First-principles data

| formula | symmetry | system | method | remark | result |
|---|---|---|---|---|---|
| EuC2 | I4/mmm | - | HSE06 | - | lowest optical phonon at the zone centre (negative if imaginary) 182.6 cm⁻¹ |
| Be3ZnS2Se2 | R3m | - | PET-OMAD-S (machine-learned potential) | without LO-TO splitting | top optical phonon 596 cm-1 |
| AgGaCl3Br | P1 | - | HISS | - | elastic Debye temperature 82.65 K |
| Ag6N2O6SeS | R3 | - | r2SCAN+rVV10 | - | mean electron mass 0.56 m_e |
| CuInAg | P21/m | - | LDA | - | calculated band gap 0.00 eV |
| cubic Cs2NaAlF6 | Fm-3m | -2% biaxial strain in the (001) plane | DD-r2SCANH | - | calculated smallest direct gap 12.61 eV |
| Sc4CuPd3 | P4/mmm | - | r2SCAN | doubtful | density of states within about 0.2 eV of the Fermi level 0.528 states/eV per atom |
| anatase HfO2 | I41/amd | -2% uniaxial strain along [001] | r2SCAN | - | mean transverse strain 0.590 % |
| In2AlGa3P4Sb2 | Cm | - | PET-OMat-S (machine-learned potential) | - | volume 25.7 Å³/atom |
| Ca4N2ClI | P-6m2 | uniaxial strain ε = -3% along [11-20] | PBEsol | - | lowest optical phonon at the zone centre (negative if imaginary) 63.26 cm⁻¹ |
| ScPo | P63/mmc | - | SCAN | - | density of states within about 0.2 eV of the Fermi level 0.802 states/eV per atom |
| Mg2PbGeN4 | Pmn21 | - | PBEsol | - | shear modulus (Hill average) 64.75 GPa; Young's modulus (Hill average) 166.5 GPa; Poisson's ratio (Hill average) 0.286; longitudinal speed of sound in a polycrystal 6.000 km/s; transverse speed of sound in a polycrystal 3.286 km/s |
| Ti2SnGeO8 | Cmmm | on the lattice of Hf2SnGeO8 | HSE06 | - | calculated band gap 2.78 eV |
| LaZn3 | P63/mmc | - | mBEEF | - | calculated band gap 0.00 eV |
| In2Al3Sb5 | R3m | - | HISS | - | calculated smallest direct gap 1.660 eV |
| Ba3SrTa2O9 | P-3m1 | - | HSE06 | without LO-TO splitting | top optical phonon 849 cm-1 |